DFT results

Calculations on a Zn atom (with a share of the trapped electrons; neighbours O at 1.94 and 1.99 Å; nearest metal Ga at 2.46 Å; 3.83 Å from the defect) at interstitial H (charge -1; as a hydroxyl; nearest metals Zn at 2.7 Å, In at 2.7 Å, Ga at 3.0 Å, Ga at 3.1 Å and In at 3.2 Å) in underdense amorphous InGaZnO4 of density 5.24 g/cm³ with DFT-r2SCAN (remark: a learned potential made the glass; metals trap two of the electrons, and in HSE06 such forms are almost never as stable as charge +1; includes a lasting rearrangement of the glass) yield a change in s-orbital occupation in the atomic sphere relative to the same atom in the defect-free structure of 0.06.